First-principles data

GGA-PBE run on Cs₂PtAuF₆ (Fm3̄m) finished: ΔHf = -1.70 eV atom⁻¹
RPBE run on Y₂MnCoPb₂ (P4̄m2) finished: theoretical band gap Eg = 0.00 eV
WC run on cubic Heusler Mn₃Ga, FM finished: V/N = 11.4 A^3/atom
PW91 run on CdZnTi₂O₆ (R3) finished: effective mass of electrons = 2.83 m_0